Computed values

- TiMnFe4 (P3m1, #156): r2SCAN net spin moment 1.98 μB per atom
- Se(10-10) (P3121)/NaF(100) (Fm-3m): r2SCAN+rVV10 with HSE06 band edges ΔEv (Se relative to NaF) 3.28 eV, ΔEc (Se relative to NaF) -3.98 eV
- PtS2(0001) (P-3m1) deposited on Cu2CdSiTe4(001) (I-42m): r2SCAN+rVV10 work per unit area to separate the interface into two free surfaces 0.410 J/m^2, minimum interfacial distance 2.22 Å, interfacial dipole 0.440 eV
- P4mm BaTiO3(110) on Fdd2 Sr3As4(010): r2SCAN+rVV10 with HSE06 band edges ΔEv (BaTiO3 relative to Sr3As4) -3.04 eV, ΔEc (BaTiO3 relative to Sr3As4) -0.889 eV